* triclinic CdAl2SeTe3 (#1), -1.5% [010] uniaxial strain: DFT (r2SCAN) calculated band gap 2.19 eV
* Li2BaCaSbAs (C2/m): SCAN+rVV10 calculated band gap 0.78 eV